Compound  Case  Method  Remark  Result
bond-cleaving attack of HF, accompanied by H₃PO₄, on the Si–N bond of the Si3N4 cluster model Si(NHSiH₃)(NH₂)₂-NHSiH₃ in water  microsolvated by 3 additional H2O, c(preassociated etchant) = 1 mol/L, associative path  ωB97M-V/SMD//B3LYP-D4  this method missed its lab check  electronic energy of the third intermediate relative to the separated reactants (adduct) -182.1 kJ/mol; electronic energy of the fourth transition state relative to the separated reactants (Si-N breaks) -156.8 kJ/mol; electronic energy of the product complex relative to the separated reactants -189.0 kJ/mol
aqueous cleavage of the Si-O bond of Si-OH at a corner of the cage Si4O6, whose other corners bear H (a cluster model of SiO2) by water  microsolvated by 3 additional waters, in pure water, associative channel  ωB97M-V/SMD//B3LYP-D4  this method missed its lab check  electronic energy of the third intermediate relative to the separated reactants (adduct) -27.6 kJ/mol; electronic energy of the fourth transition state relative to the separated reactants (Si-O breaks) -16.7 kJ/mol; electronic energy of the product complex relative to the separated reactants -37.9 kJ/mol
Si(NH₂)₃-NH₂ + NH₃ reaction in water (Si–N bond breaking, silicon nitride cluster model)  extra explicit waters: 3, etchant: 1 M, mechanism: associative  ωB97M-V/SMD//B3LYP-D4  this method missed its lab check  electronic energy of the third intermediate relative to the separated reactants (adduct) -21.9 kJ/mol; electronic energy of the fourth transition state relative to the separated reactants (Si-N breaks) -11.1 kJ/mol; electronic energy of the product complex relative to the separated reactants -61.2 kJ/mol
SiF₃–N(CH₃)₂ + H2O (aqueous Si–N cleavage assisted by H₃PO₄, SiCN cluster model)  extra explicit waters: 3, etchant: 1 M, mechanism: associative  ωB97M-V/SMD//B3LYP-D4  this method missed its lab check  electronic energy of the third intermediate relative to the separated reactants (adduct) -126.9 kJ/mol; electronic energy of the product complex relative to the separated reactants -173.3 kJ/mol
the aqueous cleavage of the Si-N bond of Si(CH3)(NH2)2-NHSiH3 (a cluster model of SiCN) by water (helped by NH3)  3 further explicit waters, etchant at 1 mol/L, associative path  ωB97M-V/SMD//B3LYP-D4  this method missed its lab check  electronic energy of the third intermediate relative to the separated reactants (adduct) -28.3 kJ/mol; electronic energy of the fourth transition state relative to the separated reactants (H transfer) -24.7 kJ/mol; electronic energy of the fourth intermediate relative to the separated reactants (adduct) -38.7 kJ/mol; electronic energy of the fifth transition state relative to the separated reactants (Si-N breaks) -39.7 kJ/mol; electronic energy of the product complex relative to the separated reactants -96.1 kJ/mol
attack of HF on SiF₃-OTi(OH)₃ (a cluster representing titanium silicate) that breaks the Si–O bond in water  extra explicit waters: 3, etchant: 1 M, mechanism: associative  ωB97M-V/SMD//B3LYP-D4  this method missed its lab check; includes the metal's uptake of water; the metal may hold too few waters; forms with a further bridge, which can be much lower, were left out  electronic energy of the third intermediate relative to the separated reactants (adduct) -110.6 kJ/mol; electronic energy of the fourth transition state relative to the separated reactants (H transfer) -94.9 kJ/mol; electronic energy of the fourth intermediate relative to the separated reactants (adduct) -97.2 kJ/mol; electronic energy of the fifth transition state relative to the separated reactants (Si-O breaks) -79.8 kJ/mol; electronic energy of the product complex relative to the separated reactants -94.9 kJ/mol